First-principles data

formula & space group & case & functional & remark & result \\
\hline
Ta-W-Mo compound Ta4W2Mo3 & P-3m1 & - & PET-OMAD-S (machine-learned potential) & - & stiffness matrix element C44 84.70 GPa; Poisson's ratio from the Hill-averaged bulk and shear moduli 0.350; speed of sound (longitudinal, polycrystalline) 4.605 km s⁻¹; aggregate shear-wave velocity V_S 2.210 km s⁻¹; θ_D from the mean sound velocity 291.6 K \\
Ir4Ni3Ag & P-4m2 & - & MACE-MPA-0 (machine-learned potential) & - & stiffness matrix element C44 112.8 GPa; Poisson's ratio from the Hill-averaged bulk and shear moduli 0.315; speed of sound (longitudinal, polycrystalline) 4.865 km s⁻¹; aggregate shear-wave velocity V_S 2.528 km s⁻¹; θ_D from the mean sound velocity 352.8 K \\
Zr4HfSiN2 & P-6m2 & - & SevenNet-0 (machine-learned potential) & - & stiffness matrix element C44 32.88 GPa; Poisson's ratio from the Hill-averaged bulk and shear moduli 0.379; speed of sound (longitudinal, polycrystalline) 4.868 km s⁻¹; aggregate shear-wave velocity V_S 2.149 km s⁻¹; θ_D from the mean sound velocity 280.4 K \\
zinc indium oxide Zn5In2O8 & I-4m2 & - & SevenNet-0 (machine-learned potential) & - & stiffness matrix element C44 47.89 GPa; Poisson's ratio from the Hill-averaged bulk and shear moduli 0.355; speed of sound (longitudinal, polycrystalline) 4.977 km s⁻¹; aggregate shear-wave velocity V_S 2.358 km s⁻¹; θ_D from the mean sound velocity 327.0 K \\
BeMnO2 & I-42d & - & PBEsol & not the ground state & stiffness matrix element C44 97.51 GPa; maximum atom-resolved spin moment 4.358 Bohr magnetons; Poisson's ratio from the Hill-averaged bulk and shear moduli 0.331; speed of sound (longitudinal, polycrystalline) 7.720 km s⁻¹; aggregate shear-wave velocity V_S 3.878 km s⁻¹; θ_D from the mean sound velocity 611.3 K \\
TiCuSiP & P4/nmm & - & MACE-MPA-0 (machine-learned potential) & - & stiffness matrix element C44 81.13 GPa; Poisson's ratio from the Hill-averaged bulk and shear moduli 0.234; speed of sound (longitudinal, polycrystalline) 6.537 km s⁻¹; aggregate shear-wave velocity V_S 3.852 km s⁻¹; θ_D from the mean sound velocity 532.8 K \\
B2AsN & P-4m2 & - & MACE-MPA-0 (machine-learned potential) & doubtful: it relaxed to a cell whose proportions differ from the given one's by over 8% & stiffness matrix element C44 194.4 GPa; Poisson's ratio from the Hill-averaged bulk and shear moduli 0.259; estimated Vickers hardness (empirical correlation) 21.38 GPa; speed of sound (longitudinal, polycrystalline) 9.458 km s⁻¹; aggregate shear-wave velocity V_S 5.395 km s⁻¹; θ_D from the mean sound velocity 844.8 K \\
CuAl3P2Te2 & P-4m2 & - & MACE-MPA-0 (machine-learned potential) & - & stiffness matrix element C44 34.70 GPa; Poisson's ratio from the Hill-averaged bulk and shear moduli 0.316; speed of sound (longitudinal, polycrystalline) 5.123 km s⁻¹; aggregate shear-wave velocity V_S 2.657 km s⁻¹; θ_D from the mean sound velocity 306.2 K \\
nickel indium tin antimonide Ni6In2SnSb & P-6m2 & - & PET-OMat-S (machine-learned potential) & - & stiffness matrix element C44 44.51 GPa; Poisson's ratio from the Hill-averaged bulk and shear moduli 0.332; speed of sound (longitudinal, polycrystalline) 4.618 km s⁻¹; aggregate shear-wave velocity V_S 2.317 km s⁻¹; θ_D from the mean sound velocity 308.1 K \\
Ga2Al5As4Sb3 & R3m & - & PET-OMat-S (machine-learned potential) & - & stiffness matrix element C44 29.78 GPa; Poisson's ratio from the Hill-averaged bulk and shear moduli 0.254; estimated Vickers hardness (empirical correlation) 4.928 GPa; speed of sound (longitudinal, polycrystalline) 4.835 km s⁻¹; aggregate shear-wave velocity V_S 2.777 km s⁻¹; θ_D from the mean sound velocity 308.7 K \\
LiTaRhTl & F-43m & - & BLYP & - & stiffness matrix element C44 56.61 GPa; Poisson's ratio from the Hill-averaged bulk and shear moduli 0.352; speed of sound (longitudinal, polycrystalline) 3.828 km s⁻¹; aggregate shear-wave velocity V_S 1.828 km s⁻¹; θ_D from the mean sound velocity 237.8 K \\
Hf4MgN2Te & P-6m2 & - & SevenNet-0 (machine-learned potential) & - & stiffness matrix element C44 35.72 GPa; Poisson's ratio from the Hill-averaged bulk and shear moduli 0.354; speed of sound (longitudinal, polycrystalline) 4.079 km s⁻¹; aggregate shear-wave velocity V_S 1.936 km s⁻¹; θ_D from the mean sound velocity 251.2 K \\
delta-TaN & Fm-3m & - & SOGGA11 & - & stiffness matrix element C44 80.04 GPa; Poisson's ratio from the Hill-averaged bulk and shear moduli 0.320; speed of sound (longitudinal, polycrystalline) 5.957 km s⁻¹; aggregate shear-wave velocity V_S 3.062 km s⁻¹; θ_D from the mean sound velocity 464.1 K \\
RuAl5 & P4/mmm & - & PET-OMat-S (machine-learned potential) & - & stiffness matrix element C44 37.91 GPa; Poisson's ratio from the Hill-averaged bulk and shear moduli 0.349; speed of sound (longitudinal, polycrystalline) 5.553 km s⁻¹; aggregate shear-wave velocity V_S 2.672 km s⁻¹; θ_D from the mean sound velocity 358.1 K \\
Ni-Co-Pt compound Ni3Co4Pt3 & P3m1 & - & MACE-MPA-0 (machine-learned potential) & - & stiffness matrix element C44 76.96 GPa; Poisson's ratio from the Hill-averaged bulk and shear moduli 0.310; speed of sound (longitudinal, polycrystalline) 5.124 km s⁻¹; aggregate shear-wave velocity V_S 2.690 km s⁻¹; θ_D from the mean sound velocity 383.3 K \\
Ti4WC2N3 & R3m & - & PET-OMat-S (machine-learned potential) & - & stiffness matrix element C44 177.0 GPa; Poisson's ratio from the Hill-averaged bulk and shear moduli 0.258; speed of sound (longitudinal, polycrystalline) 7.982 km s⁻¹; aggregate shear-wave velocity V_S 4.556 km s⁻¹; θ_D from the mean sound velocity 700.1 K \\
Co-Cu-Al compound Co2Cu4Al9 & P-3m1 & - & SevenNet-0 (machine-learned potential) & - & stiffness matrix element C44 31.74 GPa; Poisson's ratio from the Hill-averaged bulk and shear moduli 0.370; speed of sound (longitudinal, polycrystalline) 5.884 km s⁻¹; aggregate shear-wave velocity V_S 2.669 km s⁻¹; θ_D from the mean sound velocity 368.6 K \\
Cs3In3As2 & R-3m & - & MACE-MPA-0 (machine-learned potential) & - & stiffness matrix element C44 8.88 GPa; Poisson's ratio from the Hill-averaged bulk and shear moduli 0.254; speed of sound (longitudinal, polycrystalline) 2.269 km s⁻¹; aggregate shear-wave velocity V_S 1.304 km s⁻¹; θ_D from the mean sound velocity 128.0 K \\
Cd3BeSSe3 & P3m1 & - & PBEsol & - & stiffness matrix element C44 13.96 GPa; shear modulus (VRH average) 9.20 GPa; Hill Young's modulus E_H 26.17 GPa; Poisson's ratio from the Hill-averaged bulk and shear moduli 0.422 \\
Ti2MnIr2NiAl2 & P-4m2 & - & PET-OMat-S (machine-learned potential) & - & stiffness matrix element C44 111.6 GPa; Poisson's ratio from the Hill-averaged bulk and shear moduli 0.309; speed of sound (longitudinal, polycrystalline) 5.651 km s⁻¹; aggregate shear-wave velocity V_S 2.973 km s⁻¹; θ_D from the mean sound velocity 414.8 K \\
Hf2Zr2CN3 & R-3m & - & PET-MAD-S 1.6 (machine-learned potential) & - & stiffness matrix element C44 168.6 GPa; Poisson's ratio from the Hill-averaged bulk and shear moduli 0.217; speed of sound (longitudinal, polycrystalline) 6.234 km s⁻¹; aggregate shear-wave velocity V_S 3.750 km s⁻¹; θ_D from the mean sound velocity 536.8 K \\
scandium tin nitride Sc2SnN & P63/mmc & - & PET-MAD-S 1.6 (machine-learned potential) & - & stiffness matrix element C44 83.51 GPa; Poisson's ratio from the Hill-averaged bulk and shear moduli 0.196; speed of sound (longitudinal, polycrystalline) 6.266 km s⁻¹; aggregate shear-wave velocity V_S 3.852 km s⁻¹; θ_D from the mean sound velocity 495.5 K \\
copper manganese chloride Cu2MnCl4 & I-4 & - & PET-OMat-S (machine-learned potential) & - & stiffness matrix element C44 11.66 GPa; Poisson's ratio from the Hill-averaged bulk and shear moduli 0.322; speed of sound (longitudinal, polycrystalline) 3.083 km s⁻¹; aggregate shear-wave velocity V_S 1.580 km s⁻¹; θ_D from the mean sound velocity 185.6 K \\
Fe-Ir compound FeIr3 & I4/mmm & - & SevenNet-l3i5 (machine-learned potential) & - & stiffness matrix element C44 163.0 GPa; Poisson's ratio from the Hill-averaged bulk and shear moduli 0.336; speed of sound (longitudinal, polycrystalline) 4.909 km s⁻¹; aggregate shear-wave velocity V_S 2.441 km s⁻¹; θ_D from the mean sound velocity 340.5 K \\
ordered Al0.75In0.25SF & P3m1 & - & SevenNet-0+D3(BJ) (machine-learned potential) & - & stiffness matrix element C44 5.67 GPa; Poisson's ratio from the Hill-averaged bulk and shear moduli 0.316 \\
Pb2CdSTe2 & I4/mmm & - & SevenNet-0 (machine-learned potential) & - & stiffness matrix element C44 3.86 GPa; Poisson's ratio from the Hill-averaged bulk and shear moduli 0.299 \\
Y-Hg-Al compound Y2HgAl & P4/mmm & lattice parameters set to Y2ZnAl values & PET-OMat-S (machine-learned potential) & - & stiffness matrix element C44 61.44 GPa; Poisson's ratio from the Hill-averaged bulk and shear moduli 0.306; speed of sound (longitudinal, polycrystalline) 4.221 km s⁻¹; aggregate shear-wave velocity V_S 2.232 km s⁻¹; θ_D from the mean sound velocity 260.6 K \\
Cu3Sc3SiSe8 & P-4 & - & PET-MAD-S 1.6 (machine-learned potential) & - & stiffness matrix element C44 12.60 GPa; Poisson's ratio from the Hill-averaged bulk and shear moduli 0.410; speed of sound (longitudinal, polycrystalline) 3.716 km s⁻¹; aggregate shear-wave velocity V_S 1.453 km s⁻¹; θ_D from the mean sound velocity 168.5 K \\
VTi2SiC4 & P3m1 & - & PET-OMat-S (machine-learned potential) & - & stiffness matrix element C44 59.68 GPa; Poisson's ratio from the Hill-averaged bulk and shear moduli 0.336; speed of sound (longitudinal, polycrystalline) 8.258 km s⁻¹; aggregate shear-wave velocity V_S 4.100 km s⁻¹; θ_D from the mean sound velocity 596.4 K \\
Ta-Ti compound TaTi2 & Fd-3m & - & PBEsol & - & stiffness matrix element C44 3.56 GPa; maximum atom-resolved spin moment 0.486 Bohr magnetons; Poisson's ratio from the Hill-averaged bulk and shear moduli 0.468 \\
Hf-Co-Cu-Al compound Hf2CoCu3Al2 & P3m1 & - & MACE-MPA-0 (machine-learned potential) & - & stiffness matrix element C44 65.16 GPa; Poisson's ratio from the Hill-averaged bulk and shear moduli 0.289; speed of sound (longitudinal, polycrystalline) 5.057 km s⁻¹; aggregate shear-wave velocity V_S 2.754 km s⁻¹; θ_D from the mean sound velocity 370.3 K \\
Hf-Rh-Au compound Hf2RhAu3 & P4mm & - & PET-MAD-S 1.6 (machine-learned potential) & - & stiffness matrix element C44 67.08 GPa; Poisson's ratio from the Hill-averaged bulk and shear moduli 0.360 \\